Q: What does PBEsol give for rhombohedral Al3As2Bi5In4 (R3m)?
A: The lowest ω_opt(Γ) (< 0 if imaginary) is 16.46 cm-1.

Task: estimate the r2SCAN result for cubic AlFeHfRu (F-43m).
Answer: magnetic moment per atom 0.23 μ_B/atom